Crystal & Symmetry & Theory & N(E$_{F}$) [per eV per atom] \\
\hline
Sn$_{2}$PtY & P4/nmm, no. 129 & DFT (r2SCAN) & 0.29 \\